Simulation summary

| Crystal | Case | Theory | Remark | Activation energy for Si self-interstitial migration along [1-10] [eV] | Activation energy for Si self-interstitial migration along [33-2] [eV] |
|---|---|---|---|---|---|
| Si self-diffusion along the Σ11 (113)[1-10] symmetric tilt grain boundary in diamond-cubic Si | charge state 0 | HSE06 hybrid DFT | not checked against measurements | 0.40 | 0.44 |